gaseous Se(NCO)2⁻, doublet, anion of: bis(isocyanato)selenium; ωB97X-D3(BJ); Se-N distance (center to ligand) 2.066 Å; N-Se-N angle 159 degrees